Calculations on the (0001) face of Sr3As2 (strontium arsenide) (#164) (13.5 Å slab) with HSE06 yield a computed band-gap energy of 1.6 eV.
Calculations on ScSb5Se3Te6 (#8) with MACE-MPA-0+D3(BJ) (machine-learned potential) (remark: without LO-TO splitting) yield a highest phonon wavenumber at q = 0 (without LO–TO splitting) of 206 cm-1.
With PBEsol, we obtain for the (11-20) surface of BaAgP (P63/mmc) (6.6 Å film) an ionisation energy of 3.6 eV.
With mBEEF, we obtain for the (010) surface of Cs4RhO4 (C2/m) (13.2 Å film) an electron affinity of 2.7 eV.